DFT results

monoclinic zirconium(IV) oxide, gold substitutional on zirconium, charge +2, spin 1/2, about C1 symmetry, nucleus: Zr with 7 O at 2.03 to 2.28 Å, 2.17 Å from the atom with the most spin by r2SCAN on HSE06 geometries (remark: the isotropic part is numerically unsure by about 3 MHz; the isotropic part lacks core polarization; in a test radical the isotropic part was over 25% off the all-electron value) → isotropic ⁹¹Zr hyperfine coupling a 10.7 MHz